Simulation summary

r2SCAN with the gap of HSE06, with independent particles gives corundum-type In2O3 [R-3c] a max. principal RI (λ = 532 nm) of 2.12.